Computed values

r²SCAN predicts that the (102) surface of Zn4O3S (I-42m) (ending in Zn over Zn2O3S) has a Zn surface-atom displacement along the outward normal, referenced to the slab center of -0.35 angstrom. r²SCAN predicts that the SnCuLa (0001) surface (No. 194) (outermost layer half a plane of La, subsurface CuSn) has a La surface-atom displacement along the outward normal, referenced to the slab center of -0.41 angstrom. r²SCAN+U predicts that the tavorite-type iron fluorosulfate (10-1) surface (No. 15) (outermost layer O, subsurface FeSO2F) has an O surface-atom displacement along the outward normal, referenced to the slab center of 0.09 angstrom. r²SCAN gives the (001) surface of AgCuPO4 (Pbca) (ending in Cu over 2 O) a Cu surface-atom displacement along the outward normal, referenced to the slab center of -0.72 angstrom. r²SCAN gives the (101) surface of CaPtSb (Pnma) (ending in Ca over CaPtSb) a Ca surface-atom displacement along the outward normal, referenced to the slab center of -0.16 angstrom. r²SCAN predicts that the (001) surface of Ca3GeO (Pnma) (ending in 2 Ca over Ca) (remark: The ionisation energy lies outside the usual range, so it may be wrong) has a Ca surface-atom displacement along the outward normal, referenced to the slab center of -0.35 angstrom. r²SCAN+U gives the AlMnF5 (001) surface (No. 63) (outermost layer half a plane of AlF, subsurface 2 F) an Al surface-atom displacement along the outward normal, referenced to the slab center of -0.47 angstrom and a F surface-atom displacement along the outward normal, referenced to the slab center of 1.11 angstrom. r²SCAN gives the MgSr2H6 (10-10) surface (No. 164) (outermost layer H, subsurface Sr) a H surface-atom displacement along the outward normal, referenced to the slab center of 0.03 angstrom.